Simulation summary

We ran r²SCAN on Cs2EuF5 in C2/m and found that its per-atom electron population of the occupied F(2p) states is 5.6 and its occupied F 2p band centre relative to the VBM is -2.46 eV.
We ran r2SCAN+rVV10 on K3La2PaSe6 in C2/m and found that its per-atom electron population of the occupied Pa(5f) states is 1.9, its centre of gravity of the occupied Pa 5f states with respect to the Fermi energy is -1.11 eV, its per-atom electron population of the occupied Se(4p) states is 4.7 and its centre of gravity of the occupied Se 4p states with respect to the Fermi energy is -3.81 eV.
When LaCuAsO in P4/nmm is calculated with r²SCAN, the per-atom electron population of the occupied La(5d) states is 1.4, the centre of gravity of the occupied La 5d states with respect to the Fermi energy is -3.83 eV, the per-atom electron population of the occupied La(4f) states is 0.2, the centre of gravity of the occupied La 4f states with respect to the Fermi energy is -2.80 eV, the per-atom electron population of the occupied Cu(3d) states is 9.7 and the centre of gravity of the occupied Cu 3d states with respect to the Fermi energy is -3.15 eV.
We ran r²SCAN on Y2GeRuO8 in C2 and found that its per-atom electron population of the occupied Y(4d) states is 1.1, its occupied Y 4d band centre relative to the VBM is -3.72 eV, its per-atom electron population of the occupied Ge(4s) states is 0.5, its occupied Ge 4s band centre relative to the VBM is -7.35 eV, its per-atom electron population of the occupied Ge(4p) states is 0.9 and its occupied Ge 4p band centre relative to the VBM is -4.44 eV.
When Ni4PtIn in F-43m is calculated with r²SCAN, the per-atom electron population of the occupied In(5p) states is 2.5 and the centre of gravity of the occupied In 5p states with respect to the Fermi energy is -4.38 eV.
We ran r²SCAN on dititanium monoxide in Cmcm and found that its per-atom electron population of the occupied Ti(3d) states is 2.8, its centre of gravity of the occupied Ti 3d states with respect to the Fermi energy is -2.09 eV, its per-atom electron population of the occupied O(2p) states is 5.0 and its centre of gravity of the occupied O 2p states with respect to the Fermi energy is -7.49 eV.
When Y2PdCuAl4 in Amm2 is calculated with r²SCAN, the per-atom electron population of the occupied Y(4d) states is 2.2, the centre of gravity of the occupied Y 4d states with respect to the Fermi energy is -2.34 eV, the per-atom electron population of the occupied Pd(4d) states is 9.2, the centre of gravity of the occupied Pd 4d states with respect to the Fermi energy is -4.15 eV, the per-atom electron population of the occupied Cu(3d) states is 9.7 and the centre of gravity of the occupied Cu 3d states with respect to the Fermi energy is -3.81 eV.
When BaYNiSe3 in Cmcm is calculated with r2SCAN+rVV10, the per-atom electron population of the occupied Ba(5p) states is 6.0, the centre of gravity of the occupied Ba 5p states with respect to the Fermi energy is -13.64 eV, the per-atom electron population of the occupied Y(4d) states is 2.0, the per-atom electron population of the occupied Ni(3d) states is 8.8, the centre of gravity of the occupied Ni 3d states with respect to the Fermi energy is -1.87 eV and the per-atom electron population of the occupied Se(4p) states is 4.9.
When LaPd8Cu4 in I4/mmm is calculated with r²SCAN, the per-atom electron population of the occupied Cu(3d) states is 9.8 and the centre of gravity of the occupied Cu 3d states with respect to the Fermi energy is -2.35 eV.
When InPO3 in P-421c is calculated with r2SCAN+rVV10, the per-atom electron population of the occupied In(5s) states is 1.8, the occupied In 5s band centre relative to the VBM is -2.06 eV, the per-atom electron population of the occupied In(5p) states is 0.6, the occupied In 5p band centre relative to the VBM is -4.16 eV, the per-atom electron population of the occupied P(3p) states is 1.1 and the occupied P 3p band centre relative to the VBM is -7.57 eV.
We ran r2SCAN+rVV10 on C18H30N4O8S2 in P-1 and found that its per-atom electron population of the occupied N(2p) states is 3.3, its occupied N 2p band centre relative to the VBM is -5.68 eV, its per-atom electron population of the occupied S(3p) states is 2.7 and its occupied S 3p band centre relative to the VBM is -4.75 eV.
When Np2Cl8F in P-1 is calculated with r2SCAN+rVV10, the per-atom electron population of the occupied Np(6d) states is 1.6, the occupied Np 6d band centre relative to the VBM is -3.32 eV, the per-atom electron population of the occupied Np(5f) states is 3.8, the occupied Np 5f band centre relative to the VBM is -1.26 eV, the per-atom electron population of the occupied Cl(3p) states is 5.2 and the occupied Cl 3p band centre relative to the VBM is -2.34 eV.